First-principles data

[DFT-HSE06] interstitial H near the HfSiO4/Si(001) interface, 7.9 Å into the Si from interface 2, the lower (001) face of Si against HfSiO4, bonded to 2 Si at charge +1, bonded to 1 Si at charge -1 (remark: one site in one model): spin-only total magnetic moment of the supercell, charge state -1 = 0.00 μB, d_min of the H atom (bond to Si, q = -1) = 1.679 Å, atomic charge of H in the intrinsic atomic orbital basis, charge state -1 = -0.24 e
[r²SCAN on r²SCAN+rVV10 geometries] 2H-WS2 (P63/mmc) with Ru on 4.17% of the W sites (7.7×10²⁰ cm⁻³), bulk layered crystal, periodic array of neutral dopants, at the undoped r2SCAN+rVV10 lattice, site symmetry mm2, no spin-orbit coupling (remark: not checked against measurements; another form is close in energy, and other methods may prefer it; the valence band edge is ill-defined): calculated first moment of the lowest in-gap impurity band above the VBM = 0.30 eV, calculated lowest in-gap impurity band, lower edge relative to the valence band maximum = 0.22 eV, calculated maximum energy of the lowest defect band in the gap above the valence band edge = 0.36 eV, occupation of the lowest impurity band in the band gap = 100 %, Ru character of the lowest in-gap impurity band = 22 %, weight on atoms neighboring Ru of the lowest impurity band in the band gap = 13 %